First-principles data

Tm2Si2O7 in C2/m was studied in hybrid DFT (HSE06) (remark: 4f levels left out), where its computed smallest valence-to-conduction band separation at the same k-point equals 6.63 eV. barium vanadium fluoride (BaVF5) in P212121 was studied in hybrid DFT (HSE06), where its computed smallest valence-to-conduction band separation at the same k-point equals 3.68 eV. Within hybrid DFT (HSE06), rubidium potassium copper arsenide (Rb3K2CuAs2) in R-3m is found to have a computed smallest valence-to-conduction band separation at the same k-point of 1.72 eV and a computed band gap in the presence of spin-orbit coupling of 1.43 eV. NbMgO3F in C2/m was studied in hybrid DFT (HSE06), where its computed smallest valence-to-conduction band separation at the same k-point equals 6.08 eV and its computed band gap in the presence of spin-orbit coupling equals 6.02 eV.